Calculated properties

DFT-r2SCAN predicts that a calcium-for-aluminum substitution next to a silicon-for-aluminum substitution (CaAl–SiAl) in α-Al$_2$O$_3$ (charge 0, atom: Ca with 6 O at 2.07 to 2.33 Å, part of the defect) has a ground-state Bader charge of Ca of 1.50 e.
DFT-r2SCAN gives calcium in an interstitial position (Ca$_{\mathrm{i}}$) in Ta$_4$N$_5$ (I4/m) a QTAIM atomic charge q(Ca) of 1.28 e, a Ca magnetic moment of 0 Bohr magnetons, an Ω$_{rel}$ of 10.2 Å³ and a minimum Ca-N distance of 2.26 Å.
DFT-r2SCAN gives vacancy-mediated calcium diffusion in WC (P-6m2) (on W's site, paired with a vacancy of W) a Bader charge of Ca in the lowest-energy configuration of 1.27 e, a m_Ca, lowest-energy state of 0.11 Bohr magnetons, a defect-induced volume change upon relaxation, lowest-energy state of 5.4 Å³, a nearest calcium-carbon separation in the lowest-energy state of 2.30 Å and a nearest calcium-tungsten separation in the lowest-energy state of 2.98 Å.
DFT-r2SCAN gives vacancy-mediated calcium diffusion in CoSi$_2$ (Fm-3m) (on Si's site, paired with a vacancy of Si) a Bader charge of Ca in the lowest-energy configuration of 1.38 e, a m_Ca, lowest-energy state of 0 Bohr magnetons, a defect-induced volume change upon relaxation, lowest-energy state of 0.8 Å³, a nearest calcium-silicon separation in the lowest-energy state of 3.04 Å and a nearest calcium-cobalt separation in the lowest-energy state of 3.14 Å.